We ran r2SCANh, of the electrons alone, at long wavelengths on BaTaNbO6 (P63, hexagonal) and found that its double refraction is 0.250 and its index of refraction (n) is 1.919.
When Pb2Y3SbTe8 (C2/m, monoclinic) is calculated with r2SCAN, of the electrons alone, at long wavelengths, the double refraction is 0.247 and the index of refraction (n) is 3.285.
When ZnIn3AsSe4 (P1, triclinic) is calculated with r2SCAN, of the electrons alone, at long wavelengths, the double refraction is 0.031 and the index of refraction (n) is 2.753.
We ran r2SCAN, of the electrons alone, at long wavelengths on Zn2NF (Pna21, orthorhombic) and found that its double refraction is 0.053 and its index of refraction (n) is 1.839.
We ran r2SCAN, of the electrons alone, at long wavelengths on RbBaTiNbO6 (R3m) and found that its double refraction is 0.129 and its index of refraction (n) is 2.234.
When ordered Sr0.75Ca0.25B2O4 (P-1, triclinic) is calculated with r2SCAN, of the electrons alone, at long wavelengths, the double refraction is 0.091 and the index of refraction (n) is 1.653.
When K2CdSnTeSeS2 (Cc) is calculated with r2SCANh, of the electrons alone, at long wavelengths, the double refraction is 0.216 and the index of refraction (n) is 2.113.
We ran r2SCAN, of the electrons alone, at long wavelengths on La4Ga6O15 (Cm) and found that its double refraction is 0.030 and its index of refraction (n) is 1.967.
We ran r2SCAN, of the electrons alone, at long wavelengths on MgAl3SiP5 (P21) and found that its double refraction is 0.061 and its index of refraction (n) is 2.742.
We ran r2SCANh, of the electrons alone, at long wavelengths on MgGa(CN2)2(OH) (P1, triclinic) and found that its double refraction is 0.387 and its index of refraction (n) is 1.716.
We ran r2SCAN, of the electrons alone, at long wavelengths on LiBC (P63/mmc) and found that its double refraction is 0.554 and its index of refraction (n) is 3.181.
When YAl2N3 (Cmc21, orthorhombic) is calculated with r2SCAN, of the electrons alone, at long wavelengths, the double refraction is 0.028 and the index of refraction (n) is 2.248.